DFT results

- dissociative ionization of gaseous C$_6$F$_{12}$O by electron impact to give rearranged CF$_3$CFC(O)CF(CF$_3$)$_2$⁺, neutral F and 2 outgoing electrons, parent molecule: perfluoro(2-methyl-3-pentanone): ωB97M-V//ωB97X-D3(BJ) E$_{th}$ (thermochemical, 0 K) 13.93 eV
- gas-phase dissociative electron attachment e⁻ + Ir(hfac)(C2H4)2 → Ir(hfac)(C2H4)⁻ + C2H4, hfac: hexafluoroacetylacetonato: PBE0-D3(BJ)//ωB97X-D3(BJ) (remark: not checked against measurements) E$_{th}$ (thermochemical, 0 K) 0.40 eV
- gas-phase dissociative electron attachment e⁻ + PdCp(NH2) → Pd(NH2)⁻ + Cp: ωB97M-V//ωB97X-D3(BJ) (remark: not checked against measurements) E$_{th}$ (thermochemical, 0 K) 1.09 eV
- dipolar dissociation (DD) channel e⁻ + ReOF$_4$ → F⁻ + [ReOF$_3$]⁺ + e⁻ (gas phase): PBE0-D3(BJ)//ωB97X-D3(BJ) (remark: not checked against measurements) E$_{th}$ (thermochemical, 0 K) 11.06 eV
- gas-phase dissociative electron attachment e⁻ + AlCpH → AlH + Cp⁻: PBE0-D3(BJ)//ωB97X-D3(BJ) (remark: not checked against measurements) E$_{th}$ (thermochemical, 0 K) 0.56 eV
- dissociative (e,2e) reaction of gas-phase ReS3 leading to neutral ReS2 and the S⁺ ion: PBE0-D3(BJ)//ωB97X-D3(BJ) (remark: not checked against measurements) E$_{th}$ (thermochemical, 0 K) 15.30 eV
- gas-phase dissociative electron attachment e⁻ + SiH2(OSiMe3) → SiH(OSiMe3)⁻ + H: CCSD(T)//ωB97X-D3(BJ) (remark: not checked against measurements) E$_{th}$ (thermochemical, 0 K) 1.87 eV
- dipolar dissociation (DD) channel e⁻ + SnFBr → F⁻ + [SnBr]⁺ + e⁻ (gas phase): r2SCAN-D4//ωB97X-D3(BJ) (remark: not checked against measurements) E$_{th}$ (thermochemical, 0 K) 8.95 eV
- gas-phase dissociative electron attachment e⁻ + HfEtCl2 → HfCl2 + C2H5⁻: ωB97M-V//ωB97X-D3(BJ) (remark: not checked against measurements) E$_{th}$ (thermochemical, 0 K) 3.03 eV
- gas-phase dissociative ionization e⁻ + AsCl2(OtBu) → AsCl(OtBu)⁺ + Cl + 2 e⁻: ωB97M-V//ωB97X-D3(BJ) (remark: not checked against measurements) E$_{th}$ (thermochemical, 0 K) 10.72 eV
- gas-phase dissociative electron attachment e⁻ + RuCpMe(CO) → RuCp(CO)⁻ + CH3: r2SCAN-D4//ωB97X-D3(BJ) (remark: not checked against measurements) E$_{th}$ (thermochemical, 0 K) 1.06 eV
- the gas-phase ion-pair formation e⁻ + RuOCl2 → RuOCl⁺ + Cl⁻ + e⁻: r2SCAN-D4//ωB97X-D3(BJ) (remark: not checked against measurements; a ground state's spin is unsure) E$_{th}$ (thermochemical, 0 K) 9.40 eV
- the gas-phase dissociative ionization e⁻ + CF3CO → CF3⁺ + CO + 2 e⁻, parent molecule: trifluoroacetyl radical: r2SCAN-D4//ωB97X-D3(BJ) (remark: not checked against measurements) E$_{th}$ (thermochemical, 0 K) 9.56 eV
- gas-phase dissociative ionization e⁻ + Ru(allyl)(cod) → Ru(cod)⁺ + allyl + 2 e⁻, cod: 1,5-cyclooctadiene: ωB97M-V//ωB97X-D3(BJ) (remark: not checked against measurements) E$_{th}$ (thermochemical, 0 K) 8.89 eV
- gas-phase dissociative electron attachment e⁻ + GaCl2(OiPr) → GaCl(OiPr) + Cl⁻: r2SCAN-D4//ωB97X-D3(BJ) (remark: not checked against measurements) E$_{th}$ (thermochemical, 0 K) 0.57 eV
- gas-phase dissociative ionization e⁻ + HfCl2(OtBu) → HfCl(OtBu)⁺ + Cl + 2 e⁻: r2SCAN-D4//ωB97X-D3(BJ) (remark: not checked against measurements) E$_{th}$ (thermochemical, 0 K) 11.83 eV
- gas-phase ion-pair formation e⁻ + MoEtCl3 → MoCl3⁻ + C2H5⁺ + e⁻: r2SCAN-D4//ωB97X-D3(BJ) (remark: not checked against measurements) E$_{th}$ (thermochemical, 0 K) 8.18 eV
- F atom elimination from SF$_5$Br upon gas-phase electron capture to leave the SF$_4$Br⁻ anion: r2SCAN-D4//ωB97X-D3(BJ) (remark: not checked against measurements) E$_{th}$ (thermochemical, 0 K) -0.58 eV
- gas-phase ion-pair formation e⁻ + CuCl(C2Me2) → CuCl⁻ + MeC≡CMe⁺ + e⁻, C2Me2: 2-butyne: B2GP-PLYP-D3(BJ)//ωB97X-D3(BJ) (remark: not checked against measurements) E$_{th}$ (thermochemical, 0 K) 9.91 eV
- dissociative (e,2e) reaction of gas-phase MnBr(CO)2 leading to neutral Mn(CO)2 and the Br⁺ ion: CCSD(T)//ωB97X-D3(BJ) (remark: not checked against measurements; spin-contaminated) E$_{th}$ (thermochemical, 0 K) 15.38 eV
- the gas-phase dissociative ionization e⁻ + SnMeI2 → SnI2⁺ (rearranged) + CH3 + 2 e⁻: CCSD(T)//ωB97X-D3(BJ) (remark: not checked against measurements) E$_{th}$ (thermochemical, 0 K) 9.83 eV
- gas-phase dissociative ionization e⁻ + GaMe2(vinyl) → GaMe(vinyl)⁺ + CH3 + 2 e⁻: B2GP-PLYP-D3(BJ)//ωB97X-D3(BJ) (remark: not checked against measurements) E$_{th}$ (thermochemical, 0 K) 9.13 eV
- the gas-phase dissociative electron attachment e⁻ + GeMe3(vinyl) → GeMe2(vinyl)⁻ + CH3: PBE0-D3(BJ)//ωB97X-D3(BJ) (remark: not checked against measurements) E$_{th}$ (thermochemical, 0 K) 2.04 eV
- gas-phase dissociative electron attachment e⁻ + AlMe2(iBu) → AlMe2⁻ + iBu: PBE0-D3(BJ)//ωB97X-D3(BJ) (remark: not checked against measurements) E$_{th}$ (thermochemical, 0 K) 2.42 eV
- I atom elimination from CF$_2$I upon gas-phase electron capture to leave the CF$_2$⁻ anion: CCSD(T)//ωB97X-D3(BJ) (remark: not checked against measurements) E$_{th}$ (thermochemical, 0 K) 0.53 eV
- gas-phase dissociative electron attachment e⁻ + CH2C≡CH → CH2C⁻ + CH, parent molecule: propargyl radical: B2GP-PLYP-D3(BJ)//ωB97X-D3(BJ) (remark: not checked against measurements) E$_{th}$ (thermochemical, 0 K) 6.31 eV
- gas-phase dissociative ionization e⁻ + In(OMe) → In⁺ + OCH3 + 2 e⁻: PBE0-D3(BJ)//ωB97X-D3(BJ) (remark: not checked against measurements) E$_{th}$ (thermochemical, 0 K) 9.05 eV
- Cl atom elimination from ReO$_2$Cl$_3$ upon gas-phase electron capture to leave the ReO$_2$Cl$_2$⁻ anion: ωB97M-V//ωB97X-D3(BJ) (remark: not checked against measurements; far from the other functionals) E$_{th}$ (thermochemical, 0 K) -1.24 eV
- gas-phase dissociative ionization e⁻ + ZrCl2(OiPr) → ZrCl(OiPr) + Cl⁺ + 2 e⁻: ωB97M-V//ωB97X-D3(BJ) (remark: not checked against measurements; a ground state's spin is unsure) E$_{th}$ (thermochemical, 0 K) 18.42 eV
- gas-phase ion-pair formation e⁻ + 1,4-C6H4(NH2)2 → C6H7N2⁺ (SMILES [NH]c1ccc(N)cc1) + H⁻ + e⁻, parent molecule: 1,4-diaminobenzene: ωB97M-V//ωB97X-D3(BJ) (remark: not checked against measurements) E$_{th}$ (thermochemical, 0 K) 9.51 eV
- dissociative electron attachment to gas-phase CaF$_2$ yielding F⁻ and CaF: B2GP-PLYP-D3(BJ)//ωB97X-D3(BJ) (remark: not checked against measurements) E$_{th}$ (thermochemical, 0 K) 2.57 eV
- fragmentation of gaseous Ru(NH$_2$)$_3$ into Ru(NH$_2$)$_2$ and NH$_2$⁻ upon electron capture: CCSD(T)//ωB97X-D3(BJ) (remark: not checked against measurements; a ground state's spin is unsure) E$_{th}$ (thermochemical, 0 K) 2.61 eV